First-principles data

HSE06-D3(BJ)//r2SCAN+rVV10 gives the reaction AlH2* + F* + H2(g) → AlH3* + HF(g) at a top Al atom (originally bonded to 3 O and 3 F) on fluorine-passivated α-Al2O3(0001) with 15.3 fluorine atoms per nm² (1.37 nm² cell) (remark: not checked against measurements) a reaction energy of the ligand uptake step of 1.92 eV.

scalar-relativistic CCSD(T) predicts that the Ca + Xe system (two neutral atoms in free space) (lowest electronic state found, relative to the separate atoms) (remark: not checked against measurements) has an interaction energy ΔE_int at 1.3 Å of 70.79 eV, an interaction energy ΔE_int at 1.4 Å of 52.09 eV, an interaction energy ΔE_int at 1.5 Å of 38.02 eV, an interaction energy ΔE_int at 1.6 Å of 27.83 eV, an interaction energy ΔE_int at 1.8 Å of 15.09 eV and an interaction energy ΔE_int at 2 Å of 8.212 eV.

r2SCAN on r2SCAN+rVV10 geometries predicts that a C atom (in C6H5S; bonded to 2 C and S) of reacted PhSH (split into C6H5S (on Zr) and H (on O)) on hydroxyl-covered monoclinic ZrO2(-111) with a bridging OH density of 4.5 × 10¹⁴ cm⁻² (coverage 0.75 per nm²) (remark: other products may be lower) has a Bader effective charge of carbon in the ground state of -0.20 e, a Q_Bader of C (final state, incl. core-hole charge) of -1.22 e and a Bader electron gain ΔN of the adsorbate in response to core ionization (overestimates the transferred charge) of 0.17.

GGA-PBEsol gives O in an interstitial position (O_i) in 2H-AlN (in the lowest form on its migration path) (remark: not checked against measurements) a minimum principal component of the elastic dipole tensor for q = 0 (positive = expansive) of 6.8 eV, an intermediate eigenvalue of the elastic dipole tensor in charge state 0 (positive for lattice expansion) of 11.3 eV and an elastic dipole tensor, max. principal value (q = 0, > 0 for expansion) of 15.8 eV.

r²SCAN gives a free-standing 0.78 nm diameter [110] nanowire of RuSi (Pm-3m) (16 atoms per repeat, as Ru8Si8) (remark: magnetic here, unlike the bulk, perhaps spuriously) an electronic density of states at the Fermi energy, N(EF) of 0.561 states/(eV atom).

r²SCAN gives a Ga atom (bonded to 4 O; 3.35 Å from the defect) at interstitial H (charge -1; as a hydroxyl; nearest metals Zn at 2.5 Å, Ga at 2.5 Å, Ga at 2.6 Å, Ga at 2.8 Å and Ga at 3.2 Å) in amorphous mixed oxide of indium, gallium and zinc in the atomic proportions 2:3:1 (remark: such values missed their lab check; a learned potential made the glass; metals trap two of the electrons, and in HSE06 such forms are almost never as stable as charge +1) a ⁷¹Ga quadrupole coupling constant (C_Q) of 15.2 MHz and a ηQ of 0.34.

r2SCAN+rVV10 predicts that the reaction MoO2Cl* → MoO2* + Cl* (further dissociation; following MoO2Cl2 → MoO2Cl* + Cl*; the grafted Mo is bonded to three Ru of the surface) on uncovered Ru(0001) surface (1.01 nm² cell) (remark: not checked against measurements; a higher saddle may lie on the way) has an Ea of 0.53 eV and a reverse activation energy of 0.24 eV.

transition-state theory on optB88-vdW//r2SCAN+rVV10 (no better than guessing on published processes) gives the initial uptake of methoxo(methyl)bis(methylcyclopentadienyl)hafnium after the inhibitor acetic acid (100 Pa; a layer with a one-molecule gap in each cell wherever it stays) on bare W(110) as against amorphous SiO2 with 4.1 × 10¹⁴ OH/cm² (precursor at 10 Pa) (remark: r2SCAN+rVV10 missed its lab check on sticking probabilities; first steps on ideal surfaces, not a film's selectivity; one patch of a glass that a learned potential made; the reference surface relaxed to a lower form; the slab has a lower form; this approach missed its lab check on selectivity; uptake on W(110) is rough) a log10 of the uptake selectivity for W(110) over SiO2 (ratio of rates) at 150 °C of -25.4.

LAK + Landauer transport gives the asymmetric 48.6° grain boundary (2 -5 0)/(-14 -1 8) (Σ87) in L12 Al3Sc (remark: the same calculation in r2SCAN missed its lab check on pure metals' clean boundaries) a specific resistance of 1.91 fΩ m², an electron reflection coefficient R (mean) of 52.3 % and a G/A (Landauer) of 0.2744 ×10¹⁵ S/m².

PBEsol on r2SCAN geometries predicts that Fe on Zn's site at the intrinsic stacking fault on (111) in ZnTe (F-43m) (charge +1) (remark: not checked against measurements) has a dopant segregation energy at the site closest to the fault plane, taken from the side of the polar fault with the lower dopant energy, negative values meaning segregation is favored of 0.000 eV and a minimum segregation energy over sites near the planar fault, for the side of the polar fault on which the defect has the lower energy, negative if bound to the fault of -0.010 eV.

r2SCAN+rVV10 predicts that an MFM capacitor at 0 V (ferroelectric: Pca21 ZrO2 (111), both electrodes: Rh (111)) (6 cation planes thick, fcc Rh strained to fit the film, abrupt single-domain model, polarization counted from cubic fluorite, at the interface that the polarization points away from) (remark: not checked against measurements) has a d_int (last cation plane of the film to first plane of the electrode) of 2.88 Å, an out-of-plane buckling of the electrode's atomic layer adjacent to the film of 0.15 Å, a net Bader charge on the half of the electrode adjacent to the interface of 0.98 e/nm², an average Bader charge of the film's outermost O atoms of -1.23 e and a greatest out-of-plane protrusion of the film's O atoms past its interfacial cation layer of 0.99 Å.

HISS gives interstitial oxygen in amorphous indium gallium zinc oxide (In:Ga:Zn = 1:1:2) (at a site where it rests at charge 0 as a peroxide ion, with O bonded to Zn at 1.98 Å, In at 2.30 Å, In at 2.33 Å, and O bonded to Zn at 2.05 Å, Zn at 2.30 Å, Fermi level at the conduction band minimum, against ½O2) (remark: a learned potential made the glass; not checked against measurements, and a related check on crystals missed; a single hole may be bound too weakly; one site in one model) a formation energy in charge state -1 of -0.34 eV.